{"formula": "KCdFe2Br8", "sg": "C2/m", "xc": "r2SCAN+U+rVV10", "Fermi-level DOS projected onto Cd 4d orbitals (per eV per Cd atom)": 0.008, "Fermi-level DOS projected onto Fe 3d orbitals (per eV per Fe atom)": 2.04, "Fermi-level DOS projected onto Br 4p orbitals (per eV per Br atom)": 0.20}
{"formula": "Mn2NiPtN", "sg": "P4/mmm", "xc": "DFT (r2SCAN)", "Fermi-level DOS projected onto Mn 3d orbitals (per eV per Mn atom)": 0.23, "Fermi-level DOS projected onto Ni 3d orbitals (per eV per Ni atom)": 0.40, "Fermi-level DOS projected onto Pt 5d orbitals (per eV per Pt atom)": 0.19, "Fermi-level DOS projected onto N 2p orbitals (per eV per N atom)": 0.092}
{"formula": "Tl3AmSe3", "sg": "P21/m", "xc": "r2SCAN+rVV10", "Fermi-level DOS projected onto Tl 6s orbitals (per eV per Tl atom)": 0.007, "Fermi-level DOS projected onto Tl 6p orbitals (per eV per Tl atom)": 0.028, "Fermi-level DOS projected onto Am 6d orbitals (per eV per Am atom)": 0.049, "Fermi-level DOS projected onto Am 5f orbitals (per eV per Am atom)": 1.85, "Fermi-level DOS projected onto Se 4p orbitals (per eV per Se atom)": 0.21}
{"formula": "LaYBi", "sg": "I4/mmm", "xc": "r2SCAN+rVV10", "Fermi-level DOS projected onto La 5d orbitals (per eV per La atom)": 1.04, "Fermi-level DOS projected onto La 4f orbitals (per eV per La atom)": 0.11, "Fermi-level DOS projected onto Y 4d orbitals (per eV per Y atom)": 0.90, "Fermi-level DOS projected onto Bi 6s orbitals (per eV per Bi atom)": 0.004, "Fermi-level DOS projected onto Bi 6p orbitals (per eV per Bi atom)": 0.053}
{"formula": "CoRhS4", "sg": "P21/c", "xc": "DFT (r2SCAN)", "Fermi-level DOS projected onto Co 3d orbitals (per eV per Co atom)": 0.16, "Fermi-level DOS projected onto Rh 4d orbitals (per eV per Rh atom)": 0.53, "Fermi-level DOS projected onto S 3p orbitals (per eV per S atom)": 0.14}
{"formula": "La2MgNi4Si3", "sg": "P-4m2", "xc": "DFT (r2SCAN)", "Fermi-level DOS projected onto La 5d orbitals (per eV per La atom)": 0.60, "Fermi-level DOS projected onto La 4f orbitals (per eV per La atom)": 0.074, "Fermi-level DOS projected onto Ni 3d orbitals (per eV per Ni atom)": 0.53, "Fermi-level DOS projected onto Si 3p orbitals (per eV per Si atom)": 0.43}
{"formula": "PuPt5", "sg": "F-43m", "xc": "DFT (r2SCAN)", "Fermi-level DOS projected onto Pu 6d orbitals (per eV per Pu atom)": 0.45, "Fermi-level DOS projected onto Pu 5f orbitals (per eV per Pu atom)": 1.27, "Fermi-level DOS projected onto Pt 5d orbitals (per eV per Pt atom)": 0.56}
{"formula": "GdPd2Ge", "sg": "Pnma", "xc": "DFT (r2SCAN)", "Fermi-level DOS projected onto Gd 5d orbitals (per eV per Gd atom)": 0.51, "Fermi-level DOS projected onto Gd 4f orbitals (per eV per Gd atom)": 0.024, "Fermi-level DOS projected onto Pd 4d orbitals (per eV per Pd atom)": 0.18, "Fermi-level DOS projected onto Ge 4s orbitals (per eV per Ge atom)": 0.020, "Fermi-level DOS projected onto Ge 4p orbitals (per eV per Ge atom)": 0.39}
{"formula": "MgZrZn4", "sg": "P6/mmm", "xc": "DFT (r2SCAN)", "Fermi-level DOS projected onto Zr 4d orbitals (per eV per Zr atom)": 0.89, "Fermi-level DOS projected onto Zn 3d orbitals (per eV per Zn atom)": 0.009}
{"formula": "CuAsBr", "sg": "R-3m", "xc": "r2SCAN+rVV10", "Fermi-level DOS projected onto Cu 3d orbitals (per eV per Cu atom)": 0.032, "Fermi-level DOS projected onto As 4s orbitals (per eV per As atom)": 0.007, "Fermi-level DOS projected onto As 4p orbitals (per eV per As atom)": 0.030, "Fermi-level DOS projected onto Br 4p orbitals (per eV per Br atom)": 0.028}
{"formula": "LaPdAuSn", "sg": "P-6m2", "xc": "DFT (r2SCAN)", "Fermi-level DOS projected onto La 5d orbitals (per eV per La atom)": 0.62, "Fermi-level DOS projected onto La 4f orbitals (per eV per La atom)": 0.084, "Fermi-level DOS projected onto Pd 4d orbitals (per eV per Pd atom)": 0.26, "Fermi-level DOS projected onto Au 5d orbitals (per eV per Au atom)": 0.10, "Fermi-level DOS projected onto Sn 5s orbitals (per eV per Sn atom)": 0.041, "Fermi-level DOS projected onto Sn 5p orbitals (per eV per Sn atom)": 0.70}
{"formula": "Sb5Se8", "sg": "F-43m", "xc": "r2SCAN+rVV10", "Fermi-level DOS projected onto Sb 5s orbitals (per eV per Sb atom)": 0.23, "Fermi-level DOS projected onto Sb 5p orbitals (per eV per Sb atom)": 0.11, "Fermi-level DOS projected onto Se 4p orbitals (per eV per Se atom)": 0.44}
{"formula": "YNiRuGe2", "sg": "I-4m2", "xc": "DFT (r2SCAN)", "Fermi-level DOS projected onto Y 4d orbitals (per eV per Y atom)": 0.56, "Fermi-level DOS projected onto Ni 3d orbitals (per eV per Ni atom)": 0.43, "Fermi-level DOS projected onto Ru 4d orbitals (per eV per Ru atom)": 0.69, "Fermi-level DOS projected onto Ge 4s orbitals (per eV per Ge atom)": 0.026, "Fermi-level DOS projected onto Ge 4p orbitals (per eV per Ge atom)": 0.19}
{"formula": "Zr3N2", "sg": "R-3m", "xc": "DFT (r2SCAN)", "Fermi-level DOS projected onto Zr 4d orbitals (per eV per Zr atom)": 0.51, "Fermi-level DOS projected onto N 2p orbitals (per eV per N atom)": 0.10}
{"formula": "ErZn5", "sg": "P63/mmc", "xc": "DFT (r2SCAN)", "Fermi-level DOS projected onto Er 5d orbitals (per eV per Er atom)": 0.72, "Fermi-level DOS projected onto Zn 3d orbitals (per eV per Zn atom)": 0.007}
{"formula": "La2Pt2GeAs", "sg": "P-6m2", "xc": "DFT (r2SCAN)", "Fermi-level DOS projected onto As 4p orbitals (per eV per As atom)": 0.22}